Within optB88-vdW//rev-vdW-DF2, CH3CO adsorbed on the (111) facet of CoSi2 with Si as the terminating layer (remark: the same calculation in rev-vdW-DF2 missed its lab check) is found to have an E_f [CH4(g)/H2O(g)/H2(g) reference] of 1.61 eV.

WOF4 + HCl → W(OH)ClF4 (addition, gas phase) was studied in PW6B95-D3(BJ)//ωB97X-D3(BJ) (remark: not checked against measurements), where its activation enthalpy ΔH‡ at 298 K for the singlet pathway from isolated reactants equals 78.3 kJ mol⁻¹.

the gas-phase reaction MoEt4 → MoHEt3 + C2H4 was studied in transition-state theory on PBE0-D3(BJ) (remark: not checked against measurements), where its log10 of the high-pressure-limit rate constant in s⁻¹ at 200 °C equals -5.9, its log10 of the high-pressure-limit rate constant in s⁻¹ at 300 °C equals -2.7 and its log10 of the high-pressure-limit rate constant in s⁻¹ at 400 °C equals -0.5.

Within ωB97M-V//ωB97X-D3(BJ), the gas-phase dissociation TiF4(AsH3)⁻ → TiF4⁻ + AsH3 (remark: not checked against measurements) is found to have a 0 K dissociation energy of 0.16 eV.

Cu at the Σ7 (321)[-111] symmetric tilt grain boundary in fcc Ir (one solute atom per 0.83 nm²) was studied in RPBE (remark: the same calculation in r2SCAN missed its lab check), where its lowest segregation energy, referenced to a substitutional site in bulk Ir (negative values favour segregation) equals -0.15 eV.

The (Zr_Ga–V_Ga) defect complex in wurtzite GaN (P63mc, #186) (minimum-energy geometry along the jump path) was studied in DFT-HSE06 (remark: a rival form or path lies close; not checked against measurements), where its P_min (q = -2, EF at VBM), lowest principal value of the elastic dipole tensor Pij (P > 0 for expansion) equals 1.6 eV, its middle of the three eigenvalues of the elastic dipole P, charge state q = -2, Fermi level pinned at the VBM, P > 0 for expansion equals 13.6 eV and its maximum principal elastic dipole, charge -2, EF − E_VBM = 0 (positive for expansion) equals 15.2 eV.

the reaction Ru(chd)(CO)2* → Ru(chd)(CO)* + CO* on Ru/Si-terminated CsCl-type RuSi(110) (chd: 1,3-cyclohexadiene) was studied in r2SCAN+rVV10//rev-vdW-DF2 (remark: the same calculation in rev-vdW-DF2 missed its lab check), where its activation energy (Ea) relative to the adsorbed reactant state equals 0.14 eV.

Within DFT-r2SCAN, an O atom (bonded to 4 In; 3.50 Å from the defect) at an O vacancy (charge 0; the missing O was bonded to 2 In and 1 Ga; nearest metals Ga at 1.6 Å, In at 2.2 Å, In at 2.6 Å, Ga at 3.0 Å and In at 3.6 Å) in amorphous In-Ga oxide (In:Ga = 3:1) (remark: such values missed their lab check; a learned potential made the glass) is found to have an electric quadrupole coupling constant C_Q of the O-17 nucleus of -2.23 MHz and an EFG tensor asymmetry of 0.48.

Within ωB97M-V//r2SCAN+rVV10, the reaction GaCl3* → Ga vacancy + GaCl3(g) at a top Ga atom (originally bonded to 5 F) on amorphous-state GaF3 (1.39 nm² slab cell) (remark: not checked against measurements; one site of one small amorphous model) is found to have an energy required for desorption of the etch product of 2.25 eV.

Within r2SCAN+rVV10, the band of the C-C stretch of CH bonded to two C and Hf (mixed with the bend of CH bonded to two C and Hf; the 4th highest in wavenumber of 4 such; one mode per cell) at the reacting site after the step O-H* + Hf(MeCp)2Me(OMe) → O-Hf(MeCp)2(OMe)* + CH4 on hydroxylated (0001) surface of α-Al2O3 at a bridging OH coverage of 15.3 nm⁻² (1.4 nm² per periodic cell) (remark: the product may have lower forms) is found to have an average interatomic distance in the bonds that stretch of 1.413 Å, a Cartesian interatomic force constant along the bond of 29.5 eV/Å² and a contribution of the assigned motion to the band of 39 %.

Within DFT-r2SCAN, an O atom (bonded to 4 Zn; 3.60 Å from the defect) at an O vacancy holding two H (charge +2; as one H on metal and a hydroxyl; the missing O was bonded to 4 Zn; nearest metals Zn at 2.0 Å, Zn at 2.3 Å, Zn at 2.3 Å, Zn at 2.3 Å and Zn at 3.5 Å) in amorphous phase of In-Ga-Zn-O with 1:1:4 cation stoichiometry (remark: not checked against measurements; a learned potential made the glass; without the cell's charged background, about 0.2 eV higher per unit of positive charge; with the core hole its sign may differ) is found to have an initial-state O 1s binding energy relative to the average for oxygen in the defect-free film of -0.11 eV and an initial-state oxygen 1s core-electron binding energy minus that of the same atom without the defect of 0.10 eV.

Within DFT-r2SCAN, an O atom (bonded to 2 Ga and 1 Zn; 3.30 Å from the defect) at interstitial H (charge -1; as H on metal; nearest metals Zn at 1.6 Å, In at 2.1 Å, Zn at 2.8 Å, In at 3.0 Å and Ga at 3.3 Å) in glassy InGaZnO4 (remark: not checked against measurements; a learned potential made the glass; usually not the lowest form at this charge; without the cell's charged background, about 0.2 eV higher per unit of positive charge; with the core hole its sign may differ) is found to have an initial-state O 1s binding energy relative to the average for oxygen in the defect-free film of -0.24 eV and an initial-state oxygen 1s core-electron binding energy minus that of the same atom without the defect of 0.00 eV.

Within harmonic transition-state theory on rev-vdW-DF2, the reaction CH3NH* → CH3N* + H* on Si-terminated C54-TiSi2(111) (remark: this method missed its lab check on barriers) is found to have a log10 k_fwd (s⁻¹) at 200 °C of 4.1, a log10 k_fwd (s⁻¹) at 300 °C of 5.7, a log10 k_fwd (s⁻¹) at 400 °C of 6.9 and a log10 of the reverse rate coefficient in s⁻¹ per surface site at 300 °C, for unit coverages of the reacting species of 4.3.

Within transition-state theory on CCSD(T)//PBE0-D3(BJ), the gas-phase reaction LaCp3 + HF → LaCp2F + CpH (remark: not checked against measurements; the saddle lies below the separated products; the reactants first form a complex; the barrier from the reactants' complex may be much higher) is found to have a log10(k_obs/s⁻¹) under pseudo-first-order conditions, 100 Pa co-reactant, 200 °C of 4.2, a log10(k_obs/s⁻¹) under pseudo-first-order conditions, 100 Pa co-reactant, 300 °C of 4.1 and a log10(k_obs/s⁻¹) under pseudo-first-order conditions, 100 Pa co-reactant, 400 °C of 4.0.

The coherent twin boundary on (111) in SiC (F-43m, #216) (rotational twin, in-plane biaxial tension, ε = +2%) was studied in PBEsol on r2SCAN geometries, where its electron potential-energy step across the fault, towards the cation face equals 0.140 eV.

Within optB88-vdW//rev-vdW-DF2, SiF3N(CH3)2* → SiF2N(CH3)2* + F* on the Si-terminated tetragonal WSi2(112) surface (remark: not checked against measurements) is found to have a reaction energy with each species adsorbed separately of -1.11 eV.

Within HSE06 ΔSCF on r2SCAN+rVV10 geometries, an O atom (in CH2O; bonded to C, and to Si of the surface; accepting an H bond from O) of reacted HCHO (turned into CH3O2 (with OH from the slab, on Si)) on α-quartz SiO2(0001) with 9.7 geminal silanols per nm² (coverage 0.70 per nm²) (remark: not checked against measurements; other products may be lower) is found to have an O 1s CLS vs. C-bonded O in gas-phase HCHO of -1.17 eV.

The reaction C6H11* + H2 → C6H12 + H* at a full inhibitor layer of 3-hexyne (bound by hexyne + H* → C6H11*; 2.8 per nm²) on Cu2O(100) with 5.6 bridging OH/nm² (model of native copper oxide) (in-plane cell area 1.43 nm²) was studied in optB88-vdW//r2SCAN+rVV10 (remark: r2SCAN+rVV10 missed its lab check on layers' densities and losses; a spin crossing wasn't calculated), where its activation energy from the adsorbed state equals 2.00 eV and its apparent activation energy relative to the separated reactants equals 1.93 eV.

Within PBEsol on HSE06 geometries, the (Ti_Hf–V_O) defect complex in monoclinic HfO2 (P21/c, #14) (defect charge -2, spin quantum number 1, O lattice site coordinated to 4 Hf, ⟨d⟩ = 2.20 Å, point symmetry approx. C1) is found to have a total spin population on the Hf atoms of 0.30 electrons, a total spin population on the O atoms of 0.34 electrons and a total spin population on the Ti atoms of 1.35 electrons.

Within DFT-r2SCAN, Cu on Ag's site next to a vacancy of Ag in Ag (Fm-3m) (in the lowest form on its migration path) (remark: a rival form or path lies close; the same calculation in PBEsol missed its lab check) is found to have a defect relaxation volume of -11.2 Å^3.

Within r2SCAN+rVV10, GaCl3 on the bare (010) surface of orthorhombic NiSi (Pnma, b the shortest lattice parameter) (not dissociated, surface concentration 0.89E14 cm-2) (remark: partly dissociated, with a bond stretched by over 18%; the thin slab distorts; the surface is metastable, as it has a lower form; at best metastable, as a reacted form is lower in r2SCAN+rVV10) is found to have a net Bader charge of the adsorbate of -0.83 e and a work function change upon adsorption of 0.60 eV.

Within RPBE//rev-vdW-DF2, SiH2I* on Mo(321) (remark: the same calculation in rev-vdW-DF2 missed its lab check; some starts fell apart, so it may be short-lived) is found to have an E_f [SiH4(g)/HI(g)/H2(g) reference] of -2.12 eV.

Within rev-vdW-DF2, the band of the symmetric Ge-H stretch of GeH3 bonded to Ge (one mode per cell) at the reacting site after the step Ge2H6(g) → GeH3* + GeH3* (at neighbouring atoms of two dimers in one row (bare Si and bare Ge)) on (001) face of silicon (2×1 structure, rest of the surface covered with H) (2.4 nm² per periodic cell) (remark: the product may have lower forms) is found to have an average interatomic distance in the bonds that stretch of 1.542 Å.

Within PBE0-D3(BJ)//ωB97X-D3(BJ), the dissociative (e,2e) reaction of gas-phase CaCl leading to Cl⁺ and atomic Ca (remark: not checked against measurements) is found to have a 0 K thermochemical threshold energy of 17.27 eV.